Formula  Space group  System  Functional  Result
Ba4AlInSn2Sb2  Pm  at the lattice parameters of Ba4AlInSn2As2  TASK  density of states within about 0.2 eV of the Fermi level 0.062 states/eV per atom
MnPt3Ni12  P4/mmm  -  BEEF-vdW  density of states within about 0.4 eV of the Fermi level 1.347 states/eV per atom; spin polarisation near the Fermi level -43.50 %; largest spin moment on one atom 3.309 μB
In3Al2P5  R-3m  -  PBEsol  volume 19 Å³/atom
Sn4Ge4SeSTe6  Pm  +1% equibiaxial strain in (001)  r²SCAN  energy relative to the unstrained cell 1.271 meV/atom; mean in-plane stress, positive in tension 0.725 GPa